{"formula": "L21 TiCo₂Al", "case": "+3% [001] uniaxial strain, lateral dimensions fixed", "xc": "SevenNet-0 (machine-learned potential)", "energy relative to the unstrained cell [meV/atom]": 6.296, "uniaxial stress, positive in tension [GPa]": 5.260}
{"formula": "PtHgF₆", "sg": "R3̄, #148", "case": "-1.6% axial strain in the [0001] direction", "xc": "PBEsol", "energy relative to the unstrained cell [meV/atom]": 0.324, "uniaxial stress, positive in tension [GPa]": -0.387}